Calculated properties

| Formula | Theory | Remark | Result |
|---|---|---|---|
| I41/a BaMoO4(101) on I4/mmm Bi2O2Se(112) | r2SCAN+rVV10 | - | W_sep 0.688 J m⁻²; smallest cross-interface atomic separation 2.53 Å; interface dipole -1.52 eV |
| fcc Cu (110) covered by cubic Mo₃Si (110), lattice match 3 | r2SCAN+rVV10 | - | W_sep 4.13 J m⁻²; smallest cross-interface atomic separation 2.55 Å; Φ(Mo₃Si) − Φ(Cu) -0.583 eV |
| cubic BaO (100) covered by orthorhombic CsPbBr₃ (010) | r2SCAN+rVV10 | - | W_sep 0.552 J m⁻²; smallest cross-interface atomic separation 2.20 Å; interface dipole 1.91 eV |
| orthorhombic As₂SO₆ (001) covered by wurtzite-derived Mg₂PN₃ (100) | r2SCAN+rVV10 | - | W_sep 1.15 J m⁻²; smallest cross-interface atomic separation 1.84 Å; interface dipole -1.99 eV |
| ε-Ni₃N (0001) covered by face-centered cubic Au (111) | r2SCAN+rVV10 | - | W_sep 3.35 J m⁻²; smallest cross-interface atomic separation 2.46 Å; Φ(Au) − Φ(Ni₃N) -0.101 eV |
| Fm-3m HfN(100) on F-43m GaSb(110) | r2SCAN+rVV10 | this method failed a lab check: work of separation | W_sep 1.50 J m⁻² |
| P63/mmc Mg(10-11) on P212121 BaGeO3(001) | r2SCAN+rVV10 | this method failed a lab check: work of separation | W_sep 0.736 J m⁻² |
| cubic GaAs (110) covered by ilmenite-type CaSnO₃ (101̄4) | r2SCAN+rVV10 | - | W_sep 1.29 J m⁻²; smallest cross-interface atomic separation 1.90 Å; interface dipole -0.547 eV |